Calculated properties

| formula | symmetry | method | volume per atom [A^3/atom] |
|---|---|---|---|
| Sr2LaNbO6 | Amm2 | DFT (LDA) | 16.7 |